Relaxed structures from a DFT study of these cases:
- the Cu-O pair (Cu on Rh's site and interstitial O) in Rh (Fm-3m); 108-site supercell
- Cu on Rh's site in Rh (Fm-3m); 108-site supercell
- interstitial O in Rh (Fm-3m); 108-site supercell

They can include metastable forms, forms that only their symmetry keeps from distorting, and reference structures, such as a clean host or a free molecule. Many lattices were held, and may come from another functional. Learned potentials proposed many of the starting structures, and made any amorphous part.

A supercell with Cu in place of Rh and interstitial O (1 Cu, 1 O and 107 Rh atoms), relaxed in r2SCAN:
109
Lattice="0 -11.4155 0 -11.4155 0 0 0 0 -11.4155" pbc="T T T"
Rh -5.708 -9.515 -11.414
Rh -5.707 -5.703 -11.414
Rh -11.414 -3.805 -11.414
Rh -3.809 -3.806 -11.414
O -0.88 -8.633 -10.393
Rh -7.618 -9.514 -9.512
Rh -3.81 -9.524 -9.502
Rh -9.497 -7.61 -9.504
Rh -5.708 -7.612 -9.511
Rh -11.404 -5.703 -9.502
Rh -7.605 -5.702 -9.511
Rh -3.837 -5.676 -9.507
Rh -9.507 -3.801 -9.511
Rh -5.719 -3.794 -9.509
Rh -1.901 -3.805 -9.511
Rh -7.604 -1.909 -9.511
Rh -3.811 -1.908 -9.511
Rh 0.001 -1.895 -9.512
Rh -9.471 -0.042 -9.506
Rh -5.711 -0.006 -9.511
Rh -1.903 -0.015 -9.504
Rh -2.029 -7.484 -9.368
Cu -11.234 -9.694 -9.332
Rh -9.471 -9.52 -7.569
Rh -5.711 -9.515 -7.605
Rh -1.903 -9.521 -7.595
Rh -11.407 -7.61 -7.595
Rh -7.607 -7.609 -7.608
Rh -3.842 -7.603 -7.574
Rh -9.511 -5.707 -7.609
Rh -5.715 -5.701 -7.604
Rh -1.91 -5.671 -7.574
Rh -11.413 -3.801 -7.605
Rh -7.608 -3.805 -7.604
Rh -3.812 -3.798 -7.604
Rh -9.508 -1.909 -7.605
Rh -5.708 -1.905 -7.604
Rh -1.904 -1.905 -7.608
Rh -11.408 -0.042 -7.569
Rh -7.604 -0.005 -7.605
Rh -3.806 -0.002 -7.609
Rh -7.604 -9.515 -5.701
Rh -3.811 -9.514 -5.702
Rh 0.001 -9.514 -5.715
Rh -9.51 -7.609 -5.705
Rh -5.713 -7.606 -5.7
Rh -1.904 -7.609 -5.707
Rh -11.414 -5.702 -5.702
Rh -7.608 -5.707 -5.706
Rh -3.808 -5.705 -5.696
Rh -9.507 -3.805 -5.705
Rh -5.708 -3.805 -5.704
Rh -1.907 -3.8 -5.7
Rh -11.413 -1.909 -5.701
Rh -7.609 -1.904 -5.707
Rh -3.806 -1.905 -5.706
Rh -9.508 -0.005 -5.701
Rh -5.708 -0.006 -5.705
Rh -1.904 -0.003 -5.705
Rh -9.507 -9.515 -3.809
Rh -5.719 -9.517 -3.817
Rh -1.901 -9.515 -3.805
Rh -11.414 -7.612 -3.805
Rh -7.602 -7.606 -3.81
Rh -3.809 -7.612 -3.804
Rh -9.507 -5.701 -3.813
Rh -5.707 -5.705 -3.805
Rh -1.901 -5.703 -3.804
Rh -11.411 -3.794 -3.817
Rh -7.607 -3.805 -3.806
Rh -3.808 -3.806 -3.805
Rh -9.507 -1.905 -3.805
Rh -5.708 -1.906 -3.806
Rh -1.907 -1.911 -3.81
Rh -11.413 -0.006 -3.809
Rh -7.608 -0.006 -3.805
Rh -3.812 -0.006 -3.813
Rh -11.404 -9.524 -1.908
Rh -7.605 -9.514 -1.908
Rh -3.837 -9.518 -1.935
Rh -9.477 -7.603 -1.939
Rh -5.707 -7.612 -1.907
Rh -1.907 -7.606 -1.912
Rh -11.41 -5.676 -1.935
Rh -7.598 -5.705 -1.905
Rh -3.806 -5.707 -1.903
Rh -9.507 -3.798 -1.909
Rh -5.707 -3.806 -1.905
Rh -1.901 -3.806 -1.907
Rh -11.414 -1.908 -1.908
Rh -7.608 -1.905 -1.903
Rh -3.808 -1.915 -1.905
Rh -9.511 -0.002 -1.903
Rh -5.715 -0.006 -1.909
Rh -1.91 -0.036 -1.939
Rh -2.029 -9.658 -0.127
Rh -11.27 -7.484 -0.127
Rh -9.497 -9.521 0
Rh -7.61 -7.609 -0.001
Rh -3.814 -7.606 -0.004
Rh -9.477 -5.671 -0.007
Rh -1.907 -5.699 -0.004
Rh -7.602 -3.8 -0.004
Rh -9.51 -1.905 -0.001
Rh -5.713 -1.911 -0.004
Rh -1.904 -1.903 -0.001
Rh -11.407 -0.015 0
Rh -7.607 -0.003 -0.001
Rh -3.842 -0.036 -0.007

A supercell with Cu in place of Rh and interstitial O (1 Cu, 1 O and 107 Rh atoms), relaxed in r2SCAN:
109
Lattice="0 -11.4155 0 -11.4155 0 0 0 0 -11.4155" pbc="T T T"
Rh -9.501 -9.522 -11.405
Rh -5.709 -9.513 -11.413
Rh -3.814 -7.606 -11.408
Rh -9.473 -5.666 -11.408
Rh -1.907 -5.699 -11.408
Rh -7.601 -3.798 -11.414
Rh 0 -3.804 -11.413
Rh -5.715 -1.912 -11.414
Rh -11.406 -0.012 -11.405
Rh -3.847 -0.04 -11.408
Rh -2.043 -9.664 -11.251
Rh -11.264 -7.47 -11.251
Rh -9.516 -11.412 -9.512
Cu -11.41 -9.519 -9.497
Rh -7.614 -9.515 -9.508
Rh -3.841 -9.519 -9.469
Rh -9.47 -7.604 -9.468
Rh -5.712 -7.61 -9.507
Rh -1.909 -7.604 -9.497
Rh -11.409 -5.672 -9.469
Rh -7.599 -5.702 -9.506
Rh -3.806 -5.707 -9.51
Rh -9.507 -3.794 -9.507
Rh -5.709 -3.804 -9.511
Rh -1.903 -3.801 -9.507
Rh -11.414 -1.899 -9.508
Rh -7.612 -1.901 -9.509
Rh -3.811 -1.914 -9.506
Rh -5.719 -0.006 -9.507
Rh -1.909 -0.043 -9.468
Rh -9.514 -9.513 -7.615
Rh -5.717 -9.516 -7.602
Rh -1.898 -9.515 -7.614
Rh -11.414 -7.615 -7.614
Rh -7.603 -7.607 -7.602
Rh -3.81 -7.61 -7.605
Rh -9.506 -5.702 -7.599
Rh -5.709 -5.702 -7.608
Rh -1.903 -5.703 -7.605
Rh -11.412 -3.796 -7.602
Rh -7.607 -3.803 -7.608
Rh -3.811 -3.804 -7.608
Rh -9.51 -1.901 -7.609
Rh -5.71 -1.906 -7.608
Rh -1.906 -1.91 -7.602
Rh -7.612 -0.003 -7.609
Rh -3.811 -0.007 -7.599
Rh 0 0.001 -7.615
Rh -7.603 -9.517 -5.719
Rh -3.808 -9.515 -5.715
Rh 0 -9.513 -5.717
Rh -9.507 -7.61 -5.713
Rh -5.717 -7.607 -5.716
Rh -1.904 -7.609 -5.71
Rh -11.414 -5.705 -5.715
Rh -7.61 -5.705 -5.709
Rh -3.81 -5.703 -5.719
Rh -9.508 -3.804 -5.707
Rh -5.71 -3.803 -5.708
Rh -1.906 -3.796 -5.716
Rh -11.412 -1.91 -5.719
Rh -7.61 -1.903 -5.711
Rh -3.808 -1.902 -5.709
Rh -9.508 -0.005 -5.722
Rh -5.709 -0.005 -5.707
Rh -1.903 -0.006 -5.713
Rh -9.47 -9.521 -3.849
Rh -5.714 -9.513 -3.813
Rh -1.908 -9.52 -3.818
Rh -11.409 -7.605 -3.818
Rh -7.606 -7.609 -3.811
Rh -3.85 -7.603 -3.847
Rh -9.512 -5.705 -3.806
Rh -5.719 -5.702 -3.811
Rh -1.91 -5.663 -3.847
Rh -7.609 -3.804 -3.809
Rh -3.811 -3.794 -3.811
Rh 0.001 -3.799 -3.813
Rh -9.506 -1.915 -3.812
Rh -5.709 -1.904 -3.809
Rh -1.904 -1.907 -3.811
Rh -11.408 -0.043 -3.849
Rh -7.598 -0.007 -3.812
Rh -3.808 -0.001 -3.806
Rh -11.26 -9.669 -2.053
Rh -2.055 -7.458 -2.055
Rh -7.612 -9.513 -1.901
Rh -3.816 -9.519 -1.908
Rh -9.503 -7.604 -1.906
Rh -5.709 -7.61 -1.904
Rh -11.41 -5.696 -1.908
Rh -7.607 -5.704 -1.903
Rh -3.849 -5.664 -1.909
Rh -9.507 -3.803 -1.905
Rh -5.717 -3.796 -1.908
Rh -1.903 -3.804 -1.904
Rh -7.601 -1.912 -1.904
Rh -3.809 -1.906 -1.903
Rh 0.001 -1.901 -1.901
Rh -9.469 -0.044 -1.908
Rh -5.71 -0.006 -1.905
Rh -1.909 -0.01 -1.906
O -0.949 -8.564 -0.951
Rh -7.612 -7.608 0.001
Rh -5.711 -5.702 0.001
Rh -3.811 -3.802 0.001
Rh -9.506 -1.906 0.001
Rh -1.905 -1.901 0.001
Rh -7.606 -0.007 0.001

A supercell with Cu in place of Rh and interstitial O (1 Cu, 1 O and 107 Rh atoms), relaxed in r2SCAN:
109
Lattice="0 -11.4155 0 -11.4155 0 0 0 0 -11.4155" pbc="T T T"
O -2.825 -0.922 -10.449
Rh -9.52 -11.408 -9.515
Rh -5.72 -11.408 -9.506
Rh -7.625 -9.508 -9.511
Rh -3.799 -9.502 -9.507
Cu -11.35 -9.447 -9.504
Rh -9.514 -7.612 -9.508
Rh -5.714 -7.608 -9.512
Rh -1.895 -7.618 -9.515
Rh -11.41 -5.722 -9.511
Rh -7.626 -5.724 -9.508
Rh -3.803 -5.712 -9.512
Rh -9.511 -3.811 -9.512
Rh -5.753 -3.85 -9.509
Rh -1.895 -3.818 -9.506
Rh -11.405 -1.897 -9.507
Rh -7.615 -1.9 -9.512
Rh -1.706 -11.219 -9.36
Rh -3.945 -2.043 -9.364
Rh -11.364 -11.404 -7.561
Rh -3.812 -11.412 -7.599
Rh -9.508 -9.51 -7.603
Rh -5.709 -9.511 -7.611
Rh -1.891 -9.462 -7.561
Rh -11.413 -7.605 -7.603
Rh -7.613 -7.611 -7.607
Rh -3.805 -7.607 -7.605
Rh -9.514 -5.711 -7.607
Rh -5.714 -5.717 -7.605
Rh -1.903 -5.713 -7.606
Rh -11.414 -3.806 -7.611
Rh -7.62 -3.811 -7.605
Rh -3.816 -3.846 -7.571
Rh -9.509 -1.903 -7.605
Rh -5.749 -1.913 -7.571
Rh -1.899 -1.909 -7.599
Rh -7.616 0 -7.606
Rh -9.5 -11.414 -5.696
Rh -11.408 -9.506 -5.698
Rh -7.611 -9.509 -5.709
Rh -3.803 -9.507 -5.708
Rh -9.511 -7.608 -5.707
Rh -5.711 -7.608 -5.706
Rh -1.901 -7.597 -5.696
Rh -11.412 -5.708 -5.709
Rh -7.614 -5.711 -5.708
Rh -3.807 -5.716 -5.701
Rh -9.511 -3.808 -5.706
Rh -5.714 -3.812 -5.697
Rh -1.902 -3.808 -5.704
Rh -11.409 -1.901 -5.708
Rh -7.618 -1.905 -5.701
Rh -3.806 -1.903 -5.709
Rh -5.711 0 -5.704
Rh -1.903 0 -5.709
Rh -7.616 -11.414 -3.815
Rh -9.511 -9.509 -3.805
Rh -5.715 -9.508 -3.817
Rh -1.902 -9.508 -3.809
Rh -11.411 -7.608 -3.805
Rh -7.609 -7.607 -3.807
Rh -3.812 -7.6 -3.813
Rh -9.51 -5.707 -3.807
Rh -5.711 -5.707 -3.806
Rh -1.901 -5.714 -3.815
Rh -11.41 -3.813 -3.817
Rh -7.609 -3.809 -3.806
Rh -3.807 -3.81 -3.808
Rh -9.503 -1.909 -3.813
Rh -5.713 -1.905 -3.808
Rh -1.902 -1.904 -3.807
Rh -11.41 0.001 -3.809
Rh -3.807 0.001 -3.807
Rh -5.747 -11.409 -1.946
Rh -1.897 -11.41 -1.915
Rh -11.413 -9.511 -1.899
Rh -7.62 -9.507 -1.907
Rh -3.812 -9.471 -1.944
Rh -9.511 -7.609 -1.905
Rh -5.713 -7.598 -1.909
Rh -1.903 -7.607 -1.907
Rh -11.41 -5.718 -1.907
Rh -7.613 -5.71 -1.905
Rh -3.804 -5.712 -1.907
Rh -9.501 -3.811 -1.909
Rh -5.71 -3.807 -1.904
Rh -1.896 -3.845 -1.946
Rh -11.373 -1.909 -1.944
Rh -7.614 -1.902 -1.907
Rh -3.812 -1.909 -1.913
Rh -9.51 0 -1.907
Rh -3.954 -11.265 -0.148
Rh -1.752 -2.051 -0.148
Rh -11.401 -11.401 -0.004
Rh -9.511 -9.51 -0.003
Rh -5.751 -9.472 -0.005
Rh -1.888 -9.499 -0.004
Rh -11.412 -7.608 -0.003
Rh -7.622 -7.603 -0.003
Rh -3.806 -7.61 -0.001
Rh -9.505 -5.719 -0.003
Rh -5.714 -5.711 0
Rh -1.904 -5.71 -0.001
Rh -11.374 -3.849 -0.005
Rh -7.613 -3.812 0
Rh -3.814 -3.816 -0.005
Rh -9.513 -1.904 -0.001
Rh -5.718 -1.911 -0.005
Rh -7.613 -0.001 -0.001
